Simulation summary

We ran rev-vdW-DF2//r2SCAN+rVV10 on the reaction O-H* + Hf(NMe2)4 → O-Hf(NMe2)3* + HNMe2 (Hf(NMe2)4 = tetrakis(dimethylamido)hafnium) at a full inhibitor layer of 1-octanethiol (bound by OctSH + OH* → C8H17S* + H2O; 4.2 per nm²), less one molecule per cell, on amorphous HfO₂ film surface with an areal OH density of 6.7/nm² (1.19 nm² supercell) (remark: not checked against measurements; a surface atom is drawn up, over an unknown barrier; one patch of a glass that a learned potential made) and found that its ΔE, separated reactants → adsorbed products is 0.56 eV. We ran optB88-vdW//r2SCAN+rVV10 on the reaction HfCp(NMe2)3 → Hf(NMe2)3* + C5H5* (HfCp(NMe2)3 = (cyclopentadienyl)tris(dimethylamido)hafnium) on bare Cu(100) (1.01 nm² cell) (remark: not checked against measurements) and found that its ΔE, separated reactants → adsorbed products is -1.79 eV.